crystal & system & method & remark & result \\
\hline
InAs (F-43m) with Sn on 6.25% of the As sites (1.1×10²¹ cm⁻³) & periodic array of neutral dopants, at the undoped r2SCAN+rVV10 lattice, no spin-orbit coupling & HSE06 on r²SCAN geometries & this method missed its lab check & calculated band gap change of the undoped host at the same hole concentration in a jellium background -0.011 eV; blue shift of the absorption edge of the undoped host at the same hole concentration in jellium 0.585 eV; hole optical mass in the jellium-doped pure host at equal carrier density 0.478 mₑ; unscreened intraband plasma energy ħω_p of the undoped host cell charged with an equal number of holes in jellium 1.79 eV \\
CdTe (space group F-43m) doped with 2.3×10²⁰ cm⁻³ Al occupying 1.56% of the Cd sublattice & ordered neutral dopants, r2SCAN+rVV10 lattice parameters of the pristine host, spin-orbit coupling neglected & r2SCAN & the same calculation in HSE06 missed its lab check & calculated band-gap change ΔE$_{g}$ for jellium electron doping of the pure host to the same carrier concentration -0.005 eV; shift of the absorption edge to higher energy in the dopant-free host with the same number of extra electrons in jellium 0.846 eV; optical effective mass of the undoped host with the same number of electrons added in a jellium background 0.275 mₑ; unscreened plasma energy ħω_p of the undoped host at the same electron density in jellium 1.06 eV \\
iodine-doped In$_{2}$O$_{3}$ (Ia-3) containing 4.8×10²⁰ cm⁻³ of substitutional I_O (1.04% of that sublattice) & non-SOC calculation, ordered array of neutral impurities, host at its undoped r2SCAN lattice constants & TASK on r²SCAN geometries & the same calculation in HSE06 missed its lab check & calculated band-gap change ΔE$_{g}$ for jellium electron doping of the pure host to the same carrier concentration -0.025 eV; shift of the absorption edge to higher energy in the dopant-free host with the same number of extra electrons in jellium 0.746 eV; optical effective mass of the undoped host with the same number of electrons added in a jellium background 0.344 mₑ; unscreened plasma energy ħω_p of the undoped host at the same electron density in jellium 1.38 eV \\
InAlP$_{2}$ in the P-4m2 structure with 12.5% Si occupancy of the Al sublattice (1.4×10²¹ cm⁻³) & ordered alloy, neutral dopants in a periodic supercell, undoped r2SCAN lattice parameters, without SOC & r2SCAN & the same calculation in HSE06 missed its lab check & calculated band-gap change ΔE$_{g}$ for jellium electron doping of the pure host to the same carrier concentration -0.021 eV \\
AlSb (space group F-43m) doped with 5.4×10²⁰ cm⁻³ Si occupying 3.12% of the Sb sublattice & ordered neutral dopants, r2SCAN+rVV10 lattice parameters of the pristine host, spin-orbit coupling neglected & r2SCAN & the same calculation in HSE06 missed its lab check & calculated band gap change of the undoped host at the same hole concentration in a jellium background 0.017 eV; hole optical mass in the jellium-doped pure host at equal carrier density 0.419 mₑ; unscreened intraband plasma energy ħω_p of the undoped host cell charged with an equal number of holes in jellium 1.33 eV \\
AlP (F-43m) with Si on 6.25% of the Al sites (1.5×10²¹ cm⁻³) & periodic array of neutral dopants, at the undoped r2SCAN lattice, no spin-orbit coupling & TASK on r²SCAN geometries & the same calculation in HSE06 missed its lab check & calculated band-gap change ΔE$_{g}$ for jellium electron doping of the pure host to the same carrier concentration -0.093 eV; optical effective mass of the undoped host with the same number of electrons added in a jellium background 0.427 mₑ; unscreened plasma energy ħω_p of the undoped host at the same electron density in jellium 2.22 eV \\
InSb (space group F-43m) doped with 4.5×10²⁰ cm⁻³ Se occupying 3.12% of the Sb sublattice & ordered neutral dopants, r2SCAN+rVV10 lattice parameters of the pristine host, spin-orbit coupling neglected & HSE06 on r²SCAN geometries & this method missed its lab check & calculated band-gap change ΔE$_{g}$ for jellium electron doping of the pure host to the same carrier concentration -0.012 eV \\
F-43m BP with [Si_B] = 2.7×10²¹ cm⁻³ (6.25% of B sites) & non-SOC calculation, ordered array of neutral impurities, host at its undoped r2SCAN lattice constants & HSE06 on r²SCAN geometries & this method missed its lab check & calculated band-gap change ΔE$_{g}$ for jellium electron doping of the pure host to the same carrier concentration -0.070 eV; optical effective mass of the undoped host with the same number of electrons added in a jellium background 0.426 mₑ; unscreened plasma energy ħω_p of the undoped host at the same electron density in jellium 2.95 eV \\
Re-doped 2H-MoS$_{2}$ (P63/mmc) with 4.17% of Mo sites substituted (7.7×10²⁰ cm⁻³) & bulk layered structure, periodically repeated neutral impurities, r2SCAN+rVV10 lattice of the pure host, spin-orbit coupling not included & HSE06 on r²SCAN+rVV10 geometries & this method missed its lab check & calculated band-gap change ΔE$_{g}$ for jellium electron doping of the pure host to the same carrier concentration -0.004 eV \\
CdTe (space group F-43m) doped with 9.0×10²⁰ cm⁻³ As occupying 6.25% of the Te sublattice & ordered neutral dopants, r2SCAN+rVV10 lattice parameters of the pristine host, spin-orbit coupling neglected & HSE06 on r²SCAN geometries & this method missed its lab check & calculated band gap change of the undoped host at the same hole concentration in a jellium background 0.003 eV; blue shift of the absorption edge of the undoped host at the same hole concentration in jellium 0.398 eV; hole optical mass in the jellium-doped pure host at equal carrier density 0.616 mₑ; unscreened intraband plasma energy ħω_p of the undoped host cell charged with an equal number of holes in jellium 1.42 eV \\
P63mc ZnO containing 2.6×10²¹ cm⁻³ of Ti_Zn substitutional defects (6.25% of Zn sites) & periodic neutral dopants, r2SCAN lattice of the undoped material, dopant site symmetry m, SOC not included & LAK on r²SCAN geometries & the same calculation in HSE06 missed its lab check; another form is close in energy, and other methods may prefer it & calculated band-gap change ΔE$_{g}$ for jellium electron doping of the pure host to the same carrier concentration -0.026 eV; shift of the absorption edge to higher energy in the dopant-free host with the same number of extra electrons in jellium 1.948 eV; optical effective mass of the undoped host with the same number of electrons added in a jellium background 0.579 mₑ; unscreened plasma energy ħω_p of the undoped host at the same electron density in jellium 2.51 eV \\
Si3Ge (P-4m2) with B on 1.04% of the Si sites (3.8×10²⁰ cm⁻³) & ordered alloy, periodic array of neutral dopants, site beside 4 Si, at the undoped r2SCAN lattice, site symmetry -42m, no spin-orbit coupling & LAK on r²SCAN geometries & the same calculation in HSE06 missed its lab check; another form is close in energy, and other methods may prefer it & calculated band gap change of the undoped host at the same hole concentration in a jellium background 0.007 eV; hole optical mass in the jellium-doped pure host at equal carrier density 0.340 mₑ; unscreened intraband plasma energy ħω_p of the undoped host cell charged with an equal number of holes in jellium 1.24 eV \\
2H-MoSe$_{2}$ (P63/mmc) doped on the Se site to Sb/(Sb + Se) = 6.25% (2.0×10²¹ cm⁻³) & bulk layered structure, periodically repeated neutral impurities, r2SCAN+rVV10 lattice of the pure host, spin-orbit coupling not included & TASK on r²SCAN+rVV10 geometries & the same calculation in HSE06 missed its lab check & calculated band gap change of the undoped host at the same hole concentration in a jellium background 0.012 eV \\
AlAs (space group F-43m) doped with 6.8×10²⁰ cm⁻³ Zn occupying 3.12% of the Al sublattice & non-SOC calculation, ordered array of neutral impurities, host at its undoped r2SCAN lattice constants & HSE06 on r²SCAN geometries & this method missed its lab check & calculated band gap change of the undoped host at the same hole concentration in a jellium background 0.004 eV; hole optical mass in the jellium-doped pure host at equal carrier density 0.529 mₑ; unscreened intraband plasma energy ħω_p of the undoped host cell charged with an equal number of holes in jellium 1.33 eV \\
anatase TiO$_{2}$ (I41/amd) doped with W on 3.12% of the Ti sites (9.1×10²⁰ cm⁻³) & non-SOC calculation, ordered array of neutral impurities, host at its undoped r2SCAN lattice constants & r2SCAN & the same calculation in HSE06 missed its lab check & calculated band-gap change ΔE$_{g}$ for jellium electron doping of the pure host to the same carrier concentration 0.085 eV; optical effective mass of the undoped host with the same number of electrons added in a jellium background 1.11 mₑ; unscreened plasma energy ħω_p of the undoped host at the same electron density in jellium 1.51 eV \\
SnO$_{2}$:I (P42/mnm, 1.04% of O sites, [I] = 5.7×10²⁰ cm⁻³) & periodic neutral dopants, r2SCAN lattice of the undoped material, dopant site symmetry m, SOC not included & LAK on r²SCAN geometries & the same calculation in HSE06 missed its lab check; another form is close in energy, and other methods may prefer it & calculated band-gap change ΔE$_{g}$ for jellium electron doping of the pure host to the same carrier concentration -0.001 eV; shift of the absorption edge to higher energy in the dopant-free host with the same number of extra electrons in jellium 0.991 eV; optical effective mass of the undoped host with the same number of electrons added in a jellium background 0.350 mₑ; unscreened plasma energy ħω_p of the undoped host at the same electron density in jellium 1.50 eV \\